DFT results

Ga<sub>2</sub>Te<sub>2</sub>S (space group Cc)
functional: r2SCAN+rVV10
single-crystal elastic constant C46: -2.2 GPa

Mg<sub>2</sub>Ni<sub>3</sub>Zn (space group P6<sub>3</sub>/mmc)
functional: r2SCAN
single-crystal elastic constant C11: 192 GPa
single-crystal elastic constant C12: 90.3 GPa
single-crystal elastic constant C13: 83.5 GPa
single-crystal elastic constant C33: 203 GPa
single-crystal elastic constant C44: 45.3 GPa

BaMg<sub>5</sub>Au<sub>2</sub> (space group Immm)
functional: r2SCAN
single-crystal elastic constant C44: 15.8 GPa
single-crystal elastic constant C55: 22.6 GPa
single-crystal elastic constant C66: 30.5 GPa

Zr2Cu (space group C2/m)
functional: r2SCAN
single-crystal elastic constant C46: 9.1 GPa

Ca2IrB (space group R3m)
functional: r2SCAN+rVV10
single-crystal elastic constant C11: 126 GPa
single-crystal elastic constant C12: 65.2 GPa
single-crystal elastic constant C13: 18.9 GPa
single-crystal elastic constant C33: 90.5 GPa
single-crystal elastic constant C44: 7.5 GPa
single-crystal elastic constant C14: 3.0 GPa

CaB<sub>2</sub>S<sub>4</sub> (space group P2<sub>1</sub>/c)
functional: r2SCAN
single-crystal elastic constant C11: 99.4 GPa
single-crystal elastic constant C12: 30.3 GPa
single-crystal elastic constant C13: 31.0 GPa
single-crystal elastic constant C22: 101 GPa
single-crystal elastic constant C23: 24.4 GPa
single-crystal elastic constant C33: 102 GPa

MnPdPtIn (space group I-4m2)
functional: r2SCAN
single-crystal elastic constant C11: 244 GPa
single-crystal elastic constant C12: 69.8 GPa
single-crystal elastic constant C13: 146 GPa
single-crystal elastic constant C33: 166 GPa
single-crystal elastic constant C44: 73.4 GPa
single-crystal elastic constant C66: 2.2 GPa

Rh<sub>3</sub>Ga<sub>2</sub>S<sub>2</sub> (space group R-3m)
functional: r2SCAN
single-crystal elastic constant C11: 227 GPa
single-crystal elastic constant C12: 81.9 GPa
single-crystal elastic constant C13: 78.5 GPa
single-crystal elastic constant C33: 188 GPa
single-crystal elastic constant C44: 58.3 GPa
single-crystal elastic constant C14: -18.5 GPa